Calculated properties

| Formula | Case | Functional | Remark | Thermochemical threshold E$_{th}$(0 K) [eV] |
|---|---|---|---|---|
| dissociative (e,2e) ionization of gas-phase Pd(CO) to Pd⁺ and neutral CO | - | ωB97M-V//ωB97X-D3(BJ) | not checked against measurements | 9.80 |
| gas-phase dissociative ionization e⁻ + AlCl3(PMe3) → AlCl2(PMe3) + Cl⁺ + 2 e⁻ | - | B2GP-PLYP-D3(BJ)//ωB97X-D3(BJ) | not checked against measurements | 18.17 |
| gas-phase ion-pair formation e⁻ + YCl3(NCMe) → YCl3⁻ + MeCN⁺ + e⁻ | NCMe: acetonitrile | ωB97M-V//ωB97X-D3(BJ) | not checked against measurements | 11.75 |
| dissociative electron ionisation of an isolated WO(OH)2 molecule into W(OH)2⁺, atomic oxygen and 2 outgoing electrons | - | ωB97M-V//ωB97X-D3(BJ) | not checked against measurements | 14.58 |
| the gas-phase dissociative electron attachment e⁻ + AlCl2(OCH2CF3) → AlCl2 + OCH2CF3⁻ | - | r²SCAN-D4//ωB97X-D3(BJ) | not checked against measurements | 2.42 |
| gas-phase EI fragmentation SiBrI + e⁻ → [SiBr]⁺ + I + 2e⁻ | - | ωB97M-V//ωB97X-D3(BJ) | not checked against measurements | 9.98 |
| polar dissociation of an isolated AsOF$_{2}$ molecule to AsF$_{2}$⁺ and O⁻ by electron impact | - | B2GP-PLYP-D3(BJ)//ωB97X-D3(BJ) | not checked against measurements | 10.86 |
| gas-phase dissociative ionization e⁻ + SnMe3(NC4H8) → SnMe3⁺ + NC4H8 + 2 e⁻ | ligand: pyrrolidino | B2GP-PLYP-D3(BJ)//ωB97X-D3(BJ) | not checked against measurements | 9.04 |
| gas-phase EI fragmentation Al(SiH$_{3}$)Cl$_{2}$ + e⁻ → [Al(SiH$_{3}$)Cl]⁺ + Cl + 2e⁻ | - | ωB97M-V//ωB97X-D3(BJ) | not checked against measurements | 11.71 |
| gas-phase dissociative electron attachment e⁻ + HfCp(NMe2)2 → HfCp(NMe2)⁻ + NMe2 | - | PBE0-D3(BJ)//ωB97X-D3(BJ) | not checked against measurements | 3.57 |
| dissociative electron attachment to gas-phase PbOF$_{2}$ yielding PbOF⁻ + F | - | CCSD(T)//ωB97X-D3(BJ) | not checked against measurements | -0.65 |
| the gas-phase dissociative ionization e⁻ + ZnEt2(NMe3) → ZnEt2 + NMe3⁺ + 2 e⁻ | - | r²SCAN-D4//ωB97X-D3(BJ) | not checked against measurements | 7.92 |
| gas-phase ion-pair formation e⁻ + In(CH2Ph)Cl2 → InCl2⁻ + CH2Ph⁺ + e⁻ | - | PBE0-D3(BJ)//ωB97X-D3(BJ) | not checked against measurements | 6.11 |
| gas-phase dissociative electron attachment e⁻ + SiHMe(OEt)2 → SiH(OEt)2⁻ + CH3 | - | CCSD(T)//ωB97X-D3(BJ) | not checked against measurements | 2.71 |
| gas-phase dissociative electron attachment e⁻ + ZnCl(Me-amd) → ZnCl⁻ + Me-amd | Me-amd: N,N'-dimethylacetamidinato | r²SCAN-D4//ωB97X-D3(BJ) | not checked against measurements | 1.46 |
| gas-phase dissociative ionization e⁻ + Nb(O)Me3 → NbMe3 + O⁺ + 2 e⁻ | - | B2GP-PLYP-D3(BJ)//ωB97X-D3(BJ) | not checked against measurements | 21.94 |
| the gas-phase dissociative ionization e⁻ + AlH2(NEt2) → AlH(NEt2) + H⁺ + 2 e⁻ | - | ωB97M-V//ωB97X-D3(BJ) | not checked against measurements | 17.18 |
| polar dissociation of an isolated OsOF molecule to OsO⁺ and F⁻ by electron impact | - | B2GP-PLYP-D3(BJ)//ωB97X-D3(BJ) | not checked against measurements; a ground state's spin is unsure | 10.99 |
| the gas-phase dissociative electron attachment e⁻ + HfCpH2 → HfCpH⁻ + H | - | r²SCAN-D4//ωB97X-D3(BJ) | not checked against measurements | 2.71 |
| gas-phase dissociative ionization e⁻ + SiH(NHtBu) → SiH + NHtBu⁺ (rearranged) + 2 e⁻ | - | B2GP-PLYP-D3(BJ)//ωB97X-D3(BJ) | not checked against measurements | 9.24 |
| gas-phase ion-pair formation e⁻ + CH2=CMeCOOMe → CH3C(CH2)CO2⁻ + CH3⁺ + e⁻ | parent molecule: methyl methacrylate | ωB97M-V//ωB97X-D3(BJ) | not checked against measurements | 10.09 |
| the gas-phase dissociative electron attachment e⁻ + Ti(NH2)4 → Ti(NH2)3⁻ + NH2 | - | r²SCAN-D4//ωB97X-D3(BJ) | not checked against measurements; a ground state's spin is unsure | 3.80 |
| gas-phase SnF$_{4}$⁺ production via e⁻ + SnF$_{4}$(OH$_{2}$) → SnF$_{4}$⁺ + H$_{2}$O + 2e⁻ | - | B2GP-PLYP-D3(BJ)//ωB97X-D3(BJ) | not checked against measurements | 14.93 |
| gas-phase EI fragmentation IrF$_{2}$(NH$_{2}$) + e⁻ → [IrF(NH$_{2}$)]⁺ + F + 2e⁻ | - | PBE0-D3(BJ)//ωB97X-D3(BJ) | not checked against measurements | 12.76 |